rVV10 predicts that Ge₄SSe₃ (space group Pm) (uniaxially strained by +3.6% along [100], zero transverse strain) has a lowest optical-branch frequency at the BZ center (negative for an imaginary mode) of 28.16 cm^-1.

EAM (force field) predicts that L10 NiFe (-1% equibiaxial strain in (001)) has a lowest optical-branch frequency at the BZ center (negative for an imaginary mode) of 365.9 cm^-1.

revPBE gives wurtzite InAs (-3% equibiaxial strain in (0001)) a lowest optical-branch frequency at the BZ center (negative for an imaginary mode) of 39.07 cm^-1.

PBEsol predicts that NiSi (space group Pmmn) has a lowest optical-branch frequency at the BZ center (negative for an imaginary mode) of 178.5 cm^-1.